Within DFT-r2SCAN, Mg3SeS2 (0 1 0) (Immm) (Mg3SeS2-terminated, with Mg3SeS2 beneath) is found to have an outward displacement of the outermost Mg atoms relative to the slab centre of -0.13 angstrom, an outward displacement of the outermost S atoms relative to the slab centre of 0.03 angstrom and an outward displacement of the outermost Se atoms relative to the slab centre of 0.16 angstrom.

CuNbF6 (1 0 0) (Fm-3m) (F-terminated, with CuNbF4 beneath) was studied in DFT-r2SCAN, where its outward displacement of the outermost F atoms relative to the slab centre equals 0.08 angstrom.

YScTe3 (1 0 -2) (P21/m) (Te-terminated, with Te and Sc beneath) was studied in r2SCAN+rVV10, where its outward displacement of the outermost Te atoms relative to the slab centre equals 0.02 angstrom.

Within DFT-r2SCAN, Ba7Nb(BO3)6 (3-2-12) (R-3) (O-terminated, with 2 O beneath) is found to have an outward displacement of the outermost O atoms relative to the slab centre of -0.09 angstrom.

BaMo2O2(P2O7)2 (0 0 1) (P21/c) (terminated by O (out of MoO2), with a half layer of O, a half layer of O2P2, a half layer of O, MoO (out of MoO2) and OP beneath) was studied in r2SCAN+U, where its outward displacement of the outermost O atoms relative to the slab centre equals 0.23 angstrom.

AuAsO4 (1 1 -1) (C2/c) (terminated by O (out of AsO2), with AsO (out of AsO2) and O beneath) was studied in DFT-r2SCAN, where its outward displacement of the outermost O atoms relative to the slab centre equals -1.03 angstrom.

Within DFT-r2SCAN, LuCu2 (0 1 1) (Imma) (Cu-terminated, with LuCu beneath) is found to have an outward displacement of the outermost Cu atoms relative to the slab centre of -0.19 angstrom.

Sr2MgBiSb (1 0 0) (Cmc21) (Sr2MgBiSb-terminated, with Sr2MgBiSb beneath) was studied in r2SCAN+rVV10, where its outward displacement of the outermost Sb atoms relative to the slab centre equals 0.16 angstrom, its outward displacement of the outermost Mg atoms relative to the slab centre equals -0.02 angstrom and its outward displacement of the outermost Bi atoms relative to the slab centre equals 0.05 angstrom.

Within DFT-r2SCAN, the (010) surface of Cu3Al (Pmmn) (ending in half a plane of Cu over CuAl) is found to have an outward displacement of the outermost Cu atoms relative to the slab centre of -0.18 angstrom.

Within DFT-r2SCAN, HfMoSi (1 0 0) (Pnma) (Si-terminated, with Mo beneath) is found to have an outward displacement of the outermost Si atoms relative to the slab centre of -0.06 angstrom.

α-Sr3(PO4)2 (01-15) (O-terminated, with 2 O beneath) was studied in DFT-r2SCAN, where its outward displacement of the outermost O atoms relative to the slab centre equals 0.13 angstrom.

The (10-1) surface of Ge4Te3Se (P2/c) (ending in Ge4Te3Se over Ge4Te3Se) was studied in r2SCAN+rVV10, where its outward displacement of the outermost Ge atoms relative to the slab centre equals -0.16 angstrom, its outward displacement of the outermost Te atoms relative to the slab centre equals 0.06 angstrom and its outward displacement of the outermost Se atoms relative to the slab centre equals -0.12 angstrom.

rhombohedral GeSb2Te4 (10-14) (terminated by a half layer of Ge, with Te beneath) was studied in r2SCAN+rVV10, where its outward displacement of the outermost Ge atoms relative to the slab centre equals -0.27 angstrom.

Within DFT-r2SCAN, MgZrNi2Bi2 (0 0 1) (I-42d) (terminated by a half layer of Ni, with MgZrBi2 beneath) is found to have an outward displacement of the outermost Ni atoms relative to the slab centre of -0.40 angstrom.

The (10-10) surface of Ba3Fe2PtO9 (P63mc) (ending in half a plane of Ba2Fe2 over O) was studied in DFT-r2SCAN, where its outward displacement of the outermost Ba atoms relative to the slab centre equals -0.13 angstrom and its outward displacement of the outermost Fe atoms relative to the slab centre equals -0.43 angstrom.

Within DFT-r2SCAN, the (110) surface of half-Heusler TiPtGe (F-43m) (ending in TiPtGe over TiPtGe) is found to have an outward displacement of the outermost Ti atoms relative to the slab centre of -0.04 angstrom, an outward displacement of the outermost Pt atoms relative to the slab centre of -0.13 angstrom and an outward displacement of the outermost Ge atoms relative to the slab centre of 0.04 angstrom.